Task: estimate the N12 result for Sb incorporated on the Si sublattice in Fe3C-type Pt3Si (1 of 8 replaced).
Answer: density of states within about 0.4 eV of the Fermi level 0.343 states/eV per atom